First-principles data

formula & space group & functional & result \\
\hline
Rb$_2$PdCuCl$_6$ & Fm$\bar{3}$m, No. 225 & DFT-r2SCAN & V/N 23.5 Å3/atom \\
Mo$_2$BGa & P6$_3$/mmc, No. 194 & DFT-r2SCAN & calculated energy band gap 0.00 eV \\
Se2F & C2/m & r²SCAN+D3(BJ) & V/N 18.8 Å3/atom \\
Rb$_2$Cu$_2$SSe & Amm2, No. 38 & r²SCAN+D3(BJ)-ATM & E$_f$ -0.85 eV per atom \\